First-principles data

With ωB97M-V//ωB97X-D3(BJ), we obtain for ZnBr⁻ formation by gas-phase elimination of atomic H from ZnHBr⁻ (remark: not checked against measurements) a ΔE of dissociation at 0 K of 1.48 eV.
With LAK on r²SCAN geometries, we obtain for a Ga atom (neighbours O at 1.82, 1.84, 1.86 and 2.19 Å; nearest metal Ga at 2.90 Å; 2.09 Å from the defect) at an O vacancy (charge +1; the missing O was bonded to 3 Ga; nearest metals Ga at 1.9 Å, Ga at 2.1 Å, Ga at 2.3 Å, Ga at 3.3 Å and In at 3.4 Å) in indium gallium oxide (amorphous, 1 In per 1 Ga) (remark: a learned potential made the glass; the structure isn't a minimum in HSE06; it may ionize in a larger cell; this form is never the stable one in HSE06) a s-like net spin within the atom's PAW radius of 0.014 electrons, a n_p↑ − n_p↓ within the atomic PAW sphere of 0.016 electrons and a spin-up minus spin-down d occupation in the atom's PAW sphere of 0.005 electrons.
With r2SCAN meta-GGA, we obtain for an O atom (bonded to 1 In, 1 Ga and 2 Zn at 1.93 to 2.24 Å) in low-density a-InGaZnO4 (ρ = 5.53 g/cm³) (defect-free, quenched sample 3) (remark: such values missed their lab check; a learned potential made the glass) a ¹⁷O quadrupole coupling C_Q (eQV_zz/h) of -2.73 MHz and an asymmetry parameter of the nuclear quadrupole interaction of 0.84.
With LAK on r²SCAN geometries, we obtain for an O atom (bonded to 2 In and 2 Zn; 3.07 Å from the defect) at interstitial H (charge -1; as H on metal; nearest metals Zn at 1.6 Å, In at 2.1 Å, In at 2.3 Å, Zn at 2.6 Å and Zn at 3.1 Å) in amorphous In-Zn oxide (In:Zn = 1:1) (remark: such values missed their lab check; a learned potential made the glass; usually not the lowest form at this charge; includes a lasting rearrangement of the glass) a ¹⁷O quadrupole coupling C_Q (eQV_zz/h) of 4.12 MHz.